Computed values

Ba$_{3}$Si$_{6}$O$_{6}$(CN$_{2}$)$_{3}$N$_{4}$ [P3]
functional: PBE0
optical permittivity ε$_{opt}$: 2.94
lowest zone-center optical phonon frequency: 58 cm-1
highest zone-centre vibrational frequency including the LO shift: 2363 cm-1

Sr$_{7}$LaTa$_{6}$V$_{2}$O$_{24}$ [R3]
functional: r2SCAN, for the best-conducting or the mean polarisation
remark: above a zero of ε1 at 1.00 eV that is too damped to count
first plasmon energy E$_{p}$ (best-conducting or mean polarisation): 14.02 eV